First-principles data

| Compound | Case | Method | Result |
|---|---|---|---|
| the first transition state in the aqueous cleavage of the Ga-N bond of Ga(NH2)2(NH3)-NHGa(NH2)2(NH3) (a cluster model of GaN) by H3PO4 | 3 further explicit waters, etchant at 1 mol/L, a path on which the metal first binds the new group; at this point: Ga-O forms | B3LYP-D4/C-PCM | Ga-N bond distance (bond to the leaving group) 1.988 Å; imag. freq. (abs. value) 74 cm-1; forming Ga–O bond distance 2.854 Å; ∠(forming bond, bond to LG) 78 degrees |
| the second transition state in the aqueous cleavage of the Ga-N bond of GaCl2(H2O)-NHGa(OH)2(H2O) (a cluster model of GaN) by HF with H3O⁺ | 3 further explicit waters, etchant at 1 mol/L, its parts already together, a path on which the metal first binds the new group; at this point: Ga-N breaks | B3LYP-D4/C-PCM | Ga-N bond distance (bond to the leaving group) 3.205 Å; imag. freq. (abs. value) 65 cm-1 |